DFT results

the NiAl(100) slab with one Ge atom substituted at the Ni site 4.3 Å below its Al-terminated surface was studied in rev-vdW-DF2 (remark: run without spin, though it may be magnetic), where its height of Ge above the clean surface's top atoms equals -4.11 Å, its displacement of Ge from the lattice site equals 0.19 Å, its distance from Ge to the nearest Ni equals 2.54 Å, its distance from Ge to the nearest Al equals 2.63 Å, its Bader charge of Ge equals -1.30 e and its largest displacement of a host atom equals 0.33 Å.
Interstitial H next to interstitial H in HfSiO4 in I41/amd (charge 0, C2 symmetry, local vibrational mode: the 2nd highest of 2, mainly a rattling of the whole H2 molecule) was studied in RPBE at r2SCAN's lattice, where its harmonic wavenumber equals 1167 cm-1.
Within ωB97M-V//ωB97X-D3(BJ), the gas-phase dissociation MoO(NMe2)⁻ → Mo(NMe2)⁻ + O (remark: not checked against measurements) is found to have a dissociation energy at 0 K of 6.74 eV.
NaCl-type Al0.67Sc0.33N with Ti on 12.5% of cation sites, compensated by 4.17% cation-site vacancies (stress-free, one quasi-random Al24Sc16Ti6N48 cell) was studied in r2SCAN+rVV10, where its mean Bader charge of Al equals 2.52 e, its mean Bader charge of Sc equals 1.89 e, its mean Bader charge of Ti equals 2.07 e and its mean Bader charge of N equals -2.15 e.
the breaking of the silicon–silicon bond in SiH(GeH3)(SiH3)-SiH3 (a molecular model of SiGe) by the OH⁻ ion in water (3 further explicit waters, etchant at 1 mol/L, associative path) was studied in r2SCAN-D4/SMD//B3LYP-D4 (remark: this method missed its lab check; in ωB97M-V/SMD it lies below a neighboring minimum, so is no barrier from that side), where its Gibbs energy of the third transition state relative to the separated reactants (H transfer, 25 °C) equals 39.6 kJ/mol.
gaseous Ir(CNMe)⁻ (singlet, anion of: (methyl isocyanide)iridium) was studied in ωB97M-V//ωB97X-D3(BJ), where its electronic energy of the triplet relative to the singlet equals 0.47 eV.
Within HSE06 on r2SCAN geometries, a Zn atom (bonded to 4 O; 2.76 Å from the defect) at interstitial H (charge -1; as a hydroxyl; nearest metals Ga at 2.6 Å, Ga at 2.7 Å, Zn at 2.8 Å, In at 2.9 Å and In at 3.0 Å) in underdense amorphous InGaZnO4 of density 5.53 g/cm³ (remark: such values missed their lab check; a learned potential made the glass; metals trap two of the electrons, and in HSE06 such forms are almost never as stable as charge +1; includes a lasting rearrangement of the glass) is found to have a quadrupole coupling C_Q of ⁶⁷Zn of -26.0 MHz.
Within HSE06 (partly with r2SCAN force constants) + T-matrix and Boltzmann transport, La on Al's site in α-Al2O3 in R-3c (neutral, La relaxed off the site, 1e20 defects/cm³, 300 K, relaxation-time approximation) (remark: the same calculation in r2SCAN missed its lab check; may not be converged in the phonon mesh) is found to have a phonon frequency (below which 50% of the heat is carried) of 4.9 THz and a phonon mean free path (below which 50% of the heat is carried) of 34 nm.
Within PBEsol (partly with r2SCAN force constants) + T-matrix and Boltzmann transport, Au substituting for Al in wurtzite AlN (charge +1, 3 unpaired electrons, no free-carrier scattering, 1e20 defects/cm³, averaged over directions) (remark: the same calculation in r2SCAN missed its lab check on dopants that give free carriers; the defect's scattering is probably a little low; leaves out scattering by the defect's spin or reorientation; from a small supercell, whose images affect the defect strongly) is found to have a lattice thermal conductivity at 300 K (with only the defect's force-constant change) of 160 W/(m K).
The reaction [CH2O]* + Mo(NtBu)2(NMe2)2 → NMe2* + [CH2O]Mo(NtBu)2(NMe2)* (Mo(NtBu)2(NMe2)2 = bis(tert-butylimido)bis(dimethylamido)molybdenum) at a full inhibitor layer of trimethoxy(propyl)silane (bound by Si(nPr)(OMe)3 → SiC5H13O2* + CH2O* + ½ H2; 2.0 per nm²) on bare (110) face of tungsten (1.48 nm² cell, gas at 10 Pa) was studied in transition-state theory on r2SCAN+rVV10 (remark: not checked against measurements; an unconfirmed saddle; the product can fall back, so it assumes a further step that takes 1 s; with estimated vibrations), where its log10 of the net rate per site in s⁻¹, ignoring competing reactions (150 °C) equals -31.3, its log10 of the net rate per site in s⁻¹, ignoring competing reactions (250 °C) equals -29.1 and its log10 of the net rate per site in s⁻¹, ignoring competing reactions (350 °C) equals -27.5.
A surface Hf atom (bonded to 4 F and 4 O; 2.2 Å below the adsorbate-free surface's top heavy atom) beside reacted AlMe3 (split into CH3Al (on F) and C2H6 (with no bond to the surface)) on fluorinated (-111) surface of monoclinic HfO2 with 18.3 F atoms per nm² (coverage 0.76 per nm²) was studied in r2SCAN+rVV10 (remark: the surface is metastable, as it has a lower form; other products may be lower), where its shortest bond length Hf-F equals 1.91 Å, its longest bond length Hf-F equals 2.26 Å, its shortest bond length Hf-O equals 2.11 Å and its longest bond length Hf-O equals 2.29 Å.
SiICH2CHCH2* on the Si-terminated RhSi(011) surface (MnP structure type, axes b < a < c) was studied in RPBE//rev-vdW-DF2 (remark: the same calculation in rev-vdW-DF2 missed its lab check), where its formation energy (against CH4(g), SiH4(g), HI(g) and H2(g)) equals 1.90 eV.
5-atom Cu cluster on the Rh(111) surface (lowest form found, unreacted with the surface) was studied in r2SCAN+rVV10 (remark: this method missed its lab check; the slab's magnetism may be an artefact), where its binding energy per atom against isolated adatoms (positive if bound) equals 0.39 eV, its energy to detach one atom as an isolated adatom equals 0.61 eV, its energy per atom relative to the bulk metal equals 0.30 eV, its binding energy per atom against free atoms (positive if bound) equals 3.84 eV and its energy to split into adsorbed clusters of 3 and 2 atoms equals 0.84 eV.
Within LC-ωPBE-D3(BJ)/SMD//B3LYP-D4, Si(OSiH3)2(OH)–CH3 + HF2⁻(aq) (Si–C cleavage, low-k SiCOH cluster model) (3 further explicit waters, etchant at 1 mol/L, associative path) (remark: this method missed its lab check) is found to have a Gibbs energy barrier at 25 °C (largest rise from the reactants or any minimum reached first) of 166.0 kJ/mol and a log10 of the Eyring rate per bond in s⁻¹ (25 °C, 1 mol/L of etchant) of -16.3.
Within rev-vdW-DF2, the elementary step HCO* → CO* + H* on the Si-terminated (011) surface of PtSi (axes b < a < c) (remark: this method missed its lab check) is found to have an activation barrier from the adsorbed reactant of 0.75 eV.
atomic F coadsorbed with 2.9 preadsorbed I atoms per nm² on Ir(111) (1.03 nm² cell) was studied in RPBE//rev-vdW-DF2 (remark: the same calculation in rev-vdW-DF2 missed its lab check on clean surfaces), where its adsorption energy (negative if bound) equals -3.33 eV and its change in adsorption energy from the clean surface (positive if weaker) equals -0.15 eV.